First-principles data

* the gas-phase dissociative ionization e⁻ + CoBr(CO)3 → Co(CO)3⁺ + Br + 2 e⁻: r2SCAN-D4//ωB97X-D3(BJ) (remark: not checked against measurements; a ground state's spin is unsure) thermochemical threshold energy at 0 K 10.69 eV
* the gas-phase dissociative ionization e⁻ + Sb(SH)3 → Sb(SH)2 + SH⁺ + 2 e⁻: r2SCAN-D4//ωB97X-D3(BJ) (remark: not checked against measurements) thermochemical threshold energy at 0 K 12.85 eV
* electron-impact ion-pair formation from gas-phase MoCl2(CO)3 giving MoCl(CO)3⁺ and Cl⁻: r2SCAN-D4//ωB97X-D3(BJ) (remark: not checked against measurements; a ground state's spin is unsure) thermochemical threshold energy at 0 K 8.06 eV
* the gas-phase ion-pair formation e⁻ + Si(OH)3(OEt) → Si(OH)2(OEt)⁺ + OH⁻ + e⁻: r2SCAN-D4//ωB97X-D3(BJ) (remark: not checked against measurements) thermochemical threshold energy at 0 K 10.49 eV
* gas-phase DEA channel Hf(SiH3)4 + e⁻ → Hf(SiH3)3 + SiH3⁻: B2GP-PLYP-D3(BJ)//ωB97X-D3(BJ) (remark: not checked against measurements) thermochemical threshold energy at 0 K 1.34 eV
* the gas-phase ion-pair formation e⁻ + TiF(OH)3 → Ti(OH)3⁺ + F⁻ + e⁻: B2GP-PLYP-D3(BJ)//ωB97X-D3(BJ) (remark: not checked against measurements) thermochemical threshold energy at 0 K 9.73 eV
* electron-impact ion-pair formation from gas-phase CH2ClCH2Cl giving CH2ClCHCl⁺ and H⁻, parent molecule: 1,2-dichloroethane: PBE0-D3(BJ)//ωB97X-D3(BJ) (remark: not checked against measurements) thermochemical threshold energy at 0 K 11.53 eV
* the gas-phase dissociative electron attachment e⁻ + RhCl(CO) → Rh(CO)⁻ + Cl: ωB97M-V//ωB97X-D3(BJ) (remark: not checked against measurements; unsure, as CCSD(T) disagrees; a ground state's spin is unsure) thermochemical threshold energy at 0 K 2.43 eV
* gas-phase ion-pair formation e⁻ + WCp(CO)2 → WCp(CO)⁻ + CO⁺ + e⁻: ωB97M-V//ωB97X-D3(BJ) (remark: not checked against measurements; a ground state's spin is unsure; spin-contaminated) thermochemical threshold energy at 0 K 15.58 eV
* gas-phase ion-pair formation e⁻ + GaH2(SMe) → GaH2⁺ + SMe⁻ + e⁻: B2GP-PLYP-D3(BJ)//ωB97X-D3(BJ) (remark: not checked against measurements) thermochemical threshold energy at 0 K 8.79 eV
* gas-phase dissociative electron attachment e⁻ + SiH3(StBu) → SiH2(StBu)⁻ + H: CCSD(T)//ωB97X-D3(BJ) (remark: not checked against measurements) thermochemical threshold energy at 0 K 2.04 eV
* formation of the OH⁺ fragment ion via e⁻ + Si(OH) → Si + OH⁺ + 2e⁻ in the gas phase: ωB97M-V//ωB97X-D3(BJ) (remark: not checked against measurements) thermochemical threshold energy at 0 K 18.07 eV
* dissociative electron attachment to gas-phase PH2Br yielding PH2⁻ + Br: r2SCAN-D4//ωB97X-D3(BJ) (remark: not checked against measurements) thermochemical threshold energy at 0 K 1.57 eV
* gas-phase dissociative electron attachment e⁻ + Rh(hfac)(CO)2 → Rh(CO)2⁻ + hfac, hfac: hexafluoroacetylacetonato: ωB97M-V//ωB97X-D3(BJ) (remark: not checked against measurements) thermochemical threshold energy at 0 K 2.57 eV
* ionizing collision of an electron with a free HfCl3(NCO) molecule producing HfCl2(NCO) + Cl⁺ + 2e: ωB97M-V//ωB97X-D3(BJ) (remark: not checked against measurements) thermochemical threshold energy at 0 K 18.26 eV
* gas-phase dissociative electron attachment e⁻ + H2 → H⁻ + H, parent molecule: hydrogen: r2SCAN-D4//ωB97X-D3(BJ) (remark: not checked against measurements) thermochemical threshold energy at 0 K 3.70 eV
* gas-phase ion-pair formation e⁻ + GeH3(NHtBu) → GeH3⁻ + NHtBu⁺ (rearranged) + e⁻: B2GP-PLYP-D3(BJ)//ωB97X-D3(BJ) (remark: not checked against measurements) thermochemical threshold energy at 0 K 6.74 eV
* the gas-phase dissociative ionization e⁻ + PCl3 → PCl2⁺ + Cl + 2 e⁻: B2GP-PLYP-D3(BJ)//ωB97X-D3(BJ) (remark: not checked against measurements) thermochemical threshold energy at 0 K 11.78 eV
* the gas-phase ion-pair formation e⁻ + HOCH2CH2OH → CH2CH2OH⁺ (rearranged) + OH⁻ + e⁻, parent molecule: ethylene glycol: ωB97M-V//ωB97X-D3(BJ) (remark: not checked against measurements) thermochemical threshold energy at 0 K 8.63 eV
* reaction SnFI2(g) + e⁻ → SnI2⁺(g, rearranged) + F⁻(g) + e⁻: CCSD(T)//ωB97X-D3(BJ) (remark: not checked against measurements) thermochemical threshold energy at 0 K 8.57 eV
* dissociative electron attachment to gas-phase GeH(NH2)3 yielding Ge(NH2)3⁻ + H: r2SCAN-D4//ωB97X-D3(BJ) (remark: not checked against measurements) thermochemical threshold energy at 0 K 1.87 eV
* the gas-phase ion-pair formation e⁻ + GaMe2(dmae) → GaMe(dmae)⁺ + CH3⁻ + e⁻, dmae: 2-dimethylaminoethoxo: r2SCAN-D4//ωB97X-D3(BJ) (remark: not checked against measurements) thermochemical threshold energy at 0 K 8.35 eV
* reaction RhClBr2(g) + e⁻ → RhBr2(g) + Cl⁻(g): ωB97M-V//ωB97X-D3(BJ) (remark: not checked against measurements; a ground state's spin is unsure) thermochemical threshold energy at 0 K -1.49 eV
* the gas-phase dissociative ionization e⁻ + RuO2(OH)2 → RuO2(OH)⁺ + OH + 2 e⁻: r2SCAN-D4//ωB97X-D3(BJ) (remark: not checked against measurements) thermochemical threshold energy at 0 K 12.87 eV
* gas-phase dissociative ionization e⁻ + Cu(hfac)(vtms) → Cu(hfac) + SiMe3(vinyl)⁺ + 2 e⁻, hfac: hexafluoroacetylacetonato, vtms: vinyltrimethylsilane: B2GP-PLYP-D3(BJ)//ωB97X-D3(BJ) (remark: not checked against measurements) thermochemical threshold energy at 0 K 11.13 eV
* the gas-phase dissociative electron attachment e⁻ + GaCl(NMe2) → GaCl⁻ + NMe2: r2SCAN-D4//ωB97X-D3(BJ) (remark: not checked against measurements) thermochemical threshold energy at 0 K 0.52 eV
* gas-phase dissociative ionization e⁻ + Ta(NtBu)(OH)3 → Ta(NtBu)(OH)2⁺ + OH + 2 e⁻: r2SCAN-D4//ωB97X-D3(BJ) (remark: not checked against measurements) thermochemical threshold energy at 0 K 12.21 eV
* the gas-phase dissociative ionization e⁻ + SeI2 → SeI⁺ + I + 2 e⁻: r2SCAN-D4//ωB97X-D3(BJ) (remark: not checked against measurements) thermochemical threshold energy at 0 K 10.19 eV
* the gas-phase dissociative electron attachment e⁻ + AlMe2(iPr) → AlMe(iPr) + CH3⁻: r2SCAN-D4//ωB97X-D3(BJ) (remark: not checked against measurements) thermochemical threshold energy at 0 K 3.37 eV
* reaction WClBr(g) + e⁻ → WCl⁺(g) + Br(g) + 2e⁻: CCSD(T)//ωB97X-D3(BJ) (remark: not checked against measurements; a ground state's spin is unsure) thermochemical threshold energy at 0 K 11.77 eV
* electron-impact ion-pair formation from gas-phase CuI2 giving CuI⁺ and I⁻: B2GP-PLYP-D3(BJ)//ωB97X-D3(BJ) (remark: not checked against measurements; the double hybrid and the other functionals disagree) thermochemical threshold energy at 0 K 6.57 eV
* ionizing collision of an electron with a free TaF5(C2H4) molecule producing TaF4(C2H4) + F⁺ + 2e: ωB97M-V//ωB97X-D3(BJ) (remark: not checked against measurements) thermochemical threshold energy at 0 K 23.15 eV